Calculated properties

According to PBEsol, Na1 P1 Se3 (C2/m) has a lowest optical-branch frequency at the BZ center (negative for an imaginary mode) of 33.48 cm^-1, an average high-frequency dielectric constant of 8.652 and a n_avg (long-wavelength limit, mean over directions) of 2.941.
At the PET-OMat-S (machine-learned potential) level, Pb3 Se2 Sn2 Te3 (R3m) shows a lowest optical-branch frequency at the BZ center (negative for an imaginary mode) of 17.14 cm^-1.
According to PBEsol, Ru5 V1 (Cmmm) has a lowest optical-branch frequency at the BZ center (negative for an imaginary mode) of 137.3 cm^-1.
According to AM05, Mg1 O1 Sr3 (Pm3̄m) has a lowest optical-branch frequency at the BZ center (negative for an imaginary mode) of 91.68 cm^-1.
At the MACE-MPA-0 (machine-learned potential) level, O1 Pb3 Sn1 (Pm3̄m) shows a lowest optical-branch frequency at the BZ center (negative for an imaginary mode) of -53.51 cm^-1.
According to r2SCAN, In2Al5As4P3 (R3m) (+0.5% biaxial strain in the (0001) plane) has a lowest optical-branch frequency at the BZ center (negative for an imaginary mode) of 35.63 cm^-1, an average high-frequency dielectric constant of 8.527 and a n_avg (long-wavelength limit, mean over directions) of 2.920.
At the PBEsol level, Cr3Si-type Nb₃Rh ((111) in-plane biaxial strain of -1%) shows a lowest optical-branch frequency at the BZ center (negative for an imaginary mode) of 107.2 cm^-1.
According to HSE06+D3(BJ), TiSnPtS6 (R3) (-2.4% biaxial strain in the (0001) plane) has a lowest optical-branch frequency at the BZ center (negative for an imaginary mode) of -86.74 cm^-1.